Formula	Case	Functional	Remark	N 1s BE (vs. E_vac of the adsorbate-free surface, one-point calibration to experiment) [eV]	N 1s CLS relative to the substrate component [eV]	Initial-state part of BE(N 1s) − BE(substrate N 1s) [eV]	Final-state term of ΔEB(N 1s) relative to the substrate peak [eV]
(0001) surface of β-Si₃N₄ with NH₂ and NH coverages of 6.0 and 6.0 nm⁻²	surface N atom (bonded to 2 H and 2 Si; donating 2 H bonds to N; 1.4 Å below the adsorbate-free surface's top heavy atom) beside the adsorbed product of the step N-MoF5* + N2H4 → N-MoF4(NHNH2)* + HF (earlier: MoF6 binds at N-H and loses F as HF), at a coverage of 0.67/nm²	r2SCAN ΔSCF on r2SCAN+rVV10 geometries	its lab check passed, but had no case like this; the product may have lower forms	403.13	2.71	2.20	0.51